Simulation summary

| compound | symmetry | functional | result |
|---|---|---|---|
| Sr3SnS (strontium tin sulfide) | Pm-3m, cubic | DFT (r2SCAN) | K_0 35 GPa |
| HfZrS3Te | P3m1, trigonal | r2SCAN+rVV10 | a 3.726 Å; c 12.24 Å; ρ 5.565 g/cc; nearest-neighbor distance averaged over all atoms 2.609 Å |